Computed values

Q: What does r2SCAN meta-GGA give for PtOs₂ [P3̄m1, trigonal]?
A: The average volume per atom is 14.4 Å3/atom.

Task: estimate the PBEsol with the coupling to phonons result for TiTa6W [R3m].
Answer: Sommerfeld coefficient 45.10 mJ/(mol K²)